| crystal | symmetry | system | theory | remark | result |
|---|---|---|---|---|---|
| rhombohedral LaAlO3 | R-3c | Mg on Al's site next to Si on Al's site, charge 0, C1 symmetry, local vibrational mode: the only one, mostly of atoms other than the defect's Si | r²SCAN | may lie within the host's longitudinal optical band | normalized kinetic energy distribution (KED) weight in the mode for a neighboring O atom 1.75 Å away from the defect's Si 0.22; fraction of the mode's kinetic energy on a nearby O atom (largest contribution among 4 such atoms) 0.09; mode kinetic energy fraction on the 2nd-largest contributor of 4 nearby O atoms 0.08; fraction of the mode's kinetic energy on a nearby O atom (3rd largest contribution among 4 such atoms) 0.08; proportion of the vibrational mode's kinetic energy localised on the silicon of the defect 0.07; mode kinetic energy fraction on the 4th-largest contributor of 4 nearby O atoms 0.07 |
| InP (indium phosphide) | - | defect pair of N at the P position and O at the P position, charge -1, C1 but nearly Cs symmetry, local vibrational mode: the 3rd highest of 5 | r²SCAN | - | proportion of the vibrational mode's kinetic energy localised on the oxygen of the defect 0.92; normalized kinetic energy distribution (KED) weight in the mode for a neighboring In atom 2.15 Å away from the defect's O 0.03; vibration angle of the defect's O atom from a ⟨111⟩ direction 18 degrees |
| GaN (gallium nitride) | - | defect pair of B at the Ga position and a Be interstitial, charge 0, C1 but nearly Cs symmetry, local vibrational mode: the 8th highest of 13, mostly of atoms other than the defect's B and Be, in a phonon gap | r²SCAN | - | normalized kinetic energy distribution (KED) weight in the mode for a neighboring N atom 1.65 Å away from the defect's Be 0.18; fractional contribution of a nearby nitrogen atom to the kinetic energy of the mode (greater of 2 such contributions) 0.16; modal KE fraction (nearby N, lower value of 2) 0.14; kinetic energy distribution (KED) fraction for the more strongly contributing of 2 N atoms located 1.52 Å from the defect B 0.12; fraction of the mode's kinetic energy on an N atom 1.52 Å from the defect's B (smaller fraction of 2 such atoms) 0.11; normalized kinetic energy distribution (KED) weight in the mode for a neighboring N atom 1.43 Å away from the defect's B 0.08 |
| hexagonal lanthanum oxide | P-3m1, no. 164 | defect pair of Si at the La position and a H interstitial, charge +2, C1 but nearly Cs symmetry, local vibrational mode: the 5th highest of 7, mainly a stretch of O-Si | r²SCAN | may depend on the cell's size and k-points | normalized kinetic energy distribution (KED) weight in the mode for a neighboring O atom 1.67 Å away from the defect's Si 0.64; proportion of the vibrational mode's kinetic energy localised on the silicon of the defect 0.23; proportion of the vibrational mode's kinetic energy carried by an O neighbour 1.65 Å away from the Si of the defect (greatest share of 3 such neighbours) 0.05; fraction of the mode's kinetic energy on an O atom 1.65 Å from the defect's Si (2nd largest fraction among 3 such atoms) 0.05; proportion of the vibrational mode's kinetic energy carried by an O neighbour 1.65 Å away from the Si of the defect (3rd greatest share of 3 such neighbours) 0.02; inclination to the c axis of the motion of the silicon atom in the defect 7 degrees |
| alpha-alumina | - | defect pair of C at the Al position and C at the O position, charge 0, C1 symmetry, local vibrational mode: the 3rd highest of 3 | r²SCAN | - | KE(C)/KE(mode) for one of the defect's two C atoms 0.30; normalized kinetic energy distribution (KED) weight in the mode for a neighboring O atom 1.38 Å away from the defect's C 0.29; normalized kinetic energy distribution (KED) weight in the mode for a neighboring O atom 1.37 Å away from the defect's C 0.24; E_kin(atom)/E_kin(mode) for the other of the two C atoms in the defect 0.11; vibration angle from the c-axis for one of the two defect C atoms 86 degrees |
| 2H-molybdenum disulfide | P63/mmc, no. 194 | defect pair of F at the S position and O at the S position, 2H polytype, at the measured lattice, charge -1, Cs symmetry, local vibrational mode: the highest of 4 | r²SCAN | - | proportion of the vibrational mode's kinetic energy localised on the oxygen of the defect 0.76; fraction of the mode's kinetic energy on a Mo atom 1.99 Å from the defect's O atom 0.10; fraction of the mode's kinetic energy on a Mo atom 2.07 Å from the defect's O atom 0.03; fraction of the mode's kinetic energy on a Mo atom 2.06 Å from the defect's O atom 0.03; inclination to the c axis of the motion of the oxygen atom in the defect 19 degrees |
| cubic zinc sulfide | - | H interstitial, charge +1, C3v symmetry, local vibrational mode: the 3rd highest of 4 found about its light atoms, 2-fold degenerate, in a phonon gap | r²SCAN | less sure, as it changed much with one k-point | normalized kinetic energy distribution (KED) weight in the mode for a neighboring S atom 1.34 Å away from the defect's H 0.56; proportion of the vibrational mode's kinetic energy localised on the hydrogen of the defect 0.10; fraction of the mode's kinetic energy on a nearby Zn atom (largest contribution among 3 such atoms) 0.07; mode kinetic energy fraction on the 2nd-largest contributor of 3 nearby Zn atoms 0.07; fraction of the mode's kinetic energy on a nearby Zn atom (3rd largest contribution among 3 such atoms) 0.06 |
| monoclinic zirconia | - | defect pair of Nb at the Zr position and Si at the Zr position, charge +1, C1 symmetry, local vibrational mode: the 2nd highest of 2, mainly a stretch of O-Si | r²SCAN | - | normalized kinetic energy distribution (KED) weight in the mode for a neighboring O atom 1.65 Å away from the defect's Si 0.62; proportion of the vibrational mode's kinetic energy localised on the silicon of the defect 0.26; normalized kinetic energy distribution (KED) weight in the mode for a neighboring O atom 1.71 Å away from the defect's Si 0.04 |
| ordered Hf0.5Zr0.5O2 | Pc, no. 7 | defect pair of Ga at the Hf position and Si at the Hf position, polar orthorhombic phase, Hf and Zr in alternate (001) planes, charge -1, C1 symmetry, local vibrational mode: the 2nd highest of 3, mainly a stretch of O-Si | r²SCAN | - | normalized kinetic energy distribution (KED) weight in the mode for a neighboring O atom 1.66 Å away from the defect's Si 0.60; proportion of the vibrational mode's kinetic energy localised on the silicon of the defect 0.18; normalized kinetic energy distribution (KED) weight in the mode for a neighboring O atom 1.64 Å away from the defect's Si 0.12; normalized kinetic energy distribution (KED) weight in the mode for a neighboring O atom 1.68 Å away from the defect's Si 0.06 |
| GaSb (gallium antimonide) | - | defect pair of a H interstitial and a H interstitial, charge 0, C1 but nearly Cs symmetry, local vibrational mode: the highest of 4, mainly a stretch of H-H | r²SCAN | - | E_kin(atom)/E_kin(mode) for the other of the two H atoms in the defect 0.50; KE(H)/KE(mode) for one of the defect's two H atoms 0.50; angle of the mode eigenvector to a ⟨100⟩ axis at the second of the defect's two hydrogen atoms 24 degrees |
| Ge (germanium) | - | defect pair of N on a lattice site and a F interstitial, at the measured lattice, charge 0, C1 but nearly Cs symmetry, local vibrational mode: the 4th highest of 4 | r²SCAN | the structure may be metastable in r2SCAN | proportion of the vibrational mode's kinetic energy localised on the nitrogen of the defect 0.81; fraction of the mode's kinetic energy on a Ge atom 1.79 Å from the defect's F atom 0.07; proportion of the vibrational mode's kinetic energy localised on the fluorine of the defect 0.06; vibration angle of the defect's N atom from a ⟨111⟩ direction 4 degrees |
| GaP (gallium phosphide) | - | defect pair of N at the P position and Si at the Ga position, charge -1, Cs symmetry, local vibrational mode: the 4th highest of 8, in a phonon gap | r²SCAN | - | fraction of the mode's kinetic energy on a P atom 2.43 Å from the defect's Si atom (larger fraction of 2 such atoms) 0.23; lesser of the fractional contributions to the mode kinetic energy from the 2 P neighbours 2.43 Å away from the Si of the defect 0.19; proportion of the vibrational mode's kinetic energy localised on the silicon of the defect 0.18; fractional contribution of a nearby phosphorus atom to the kinetic energy of the mode (greater of 2 such contributions) 0.05; modal KE fraction (nearby P, lower value of 2) 0.03 |
| cubic yttrium oxide | - | defect pair of N at the O position and Si at the Y position, charge +3, C1 symmetry, local vibrational mode: the highest of 5, mainly a stretch of O-N | r²SCAN | - | proportion of the vibrational mode's kinetic energy localised on the nitrogen of the defect 0.52; normalized kinetic energy distribution (KED) weight in the mode for a neighboring O atom 1.40 Å away from the defect's N 0.46; vibration angle of the defect's N atom from a ⟨111⟩ direction 16 degrees |
| GaAs (gallium arsenide) | - | C interstitial, charge +1, C2v symmetry, local vibrational mode: the 2nd highest of 2 | r²SCAN | - | proportion of the vibrational mode's kinetic energy localised on the carbon of the defect 0.92; kinetic energy distribution (KED) fraction for the more strongly contributing of 2 As atoms located 1.92 Å from the defect C 0.04; fraction of the mode's kinetic energy on an As atom 1.92 Å from the defect's C (smaller fraction of 2 such atoms) 0.04; vibration angle of the defect's C atom from a ⟨110⟩ direction 3 degrees |
| C-type scandium oxide | - | defect pair of Zr at the Sc position and a H interstitial, charge 0, C1 symmetry, local vibrational mode: the 2nd highest of 3 | r²SCAN | - | proportion of the vibrational mode's kinetic energy localised on the hydrogen of the defect 0.97; vibration angle of the defect's H atom from a ⟨110⟩ direction 11 degrees |
| bromellite (beryllium oxide) | - | defect pair of a Be vacancy and a H interstitial, charge -1, Cs symmetry, local vibrational mode: the 3rd highest of 3, a bend or wag of H across its bond to O | r²SCAN | may lie within the host's longitudinal optical band | proportion of the vibrational mode's kinetic energy localised on the hydrogen of the defect 0.48; normalized kinetic energy distribution (KED) weight in the mode for a neighboring O atom 1.00 Å away from the defect's H 0.05; inclination to the c axis of the motion of the hydrogen atom in the defect 89 degrees |